Simulation summary

r²SCAN on HSE06 geometries predicts that the C_Si–Cr_i center in c-silicon (charge 0, spin 2, about Cs symmetry, nucleus: Si with 1 C at 1.94 Å, 3 Si at 2.33 to 2.48 Å and 1 Cr at 2.56 Å, 2.56 Å from the atom with the most spin, mean of 2 alike) (remark: the isotropic part lacks core polarization) has an isotropic ²⁹Si hyperfine coupling a of 5.52 MHz and an axial ²⁹Si hyperfine coupling b (A∥ = a + 2b) of -0.88 MHz.